Task: estimate the PBEsol ΔSCF on r²SCAN+rVV10 geometries result for a C atom (bonded to 2 C and N) of intact adsorbed aniline on bare amorphous Al2O3 substrate (coverage 0.90 per nm²) (remark: not checked against measurements; one small patch, and a learned potential made the glass).
Answer: C 1s core-electron binding energy shift (ΔCEBE) relative to C bonded to N and 2 C in an isolated aniline molecule 0.75 eV

Q: What does HSE06 ΔSCF on r²SCAN+rVV10 geometries give for a C atom (bonded to H and 2 C; one of 3 alike) of intact adsorbed pyridine on clean monoclinic HfO2(001) slab (coverage 0.95 per nm²) (remark: not checked against measurements; the surface is metastable, as it has a lower form; a bond of the surface opens)?
A: The C 1s core-electron binding-energy shift relative to C bonded to H and 2 C in pyridine vapor, mean over 3 such atoms is 0.35 eV.